1. a Σ13(510) grain boundary in Cu with C in hole 2: r2SCAN excess volume 0.404 Å, specific resistance 0.403 fΩ m²
2. Ir Σ11(113) grain boundary with B at interstitial site 1: r2SCAN excess volume 0.515 Å, specific resistance 0.436 fΩ m²